Task: estimate the rev-vdW-DF2 result for Ru(C2H5) adsorbed on Ru(0001).
Answer: shortest Ru-Ru bond length at the adsorbate/surface interface 2.35 Å, max. Ru-C bond length (adsorbate) 2.40 Å, max. C-H bond length (adsorbate) 1.18 Å, r(C–C) within the adsorbate 1.49 Å and Ru–H bond length in the adsorbate 1.93 Å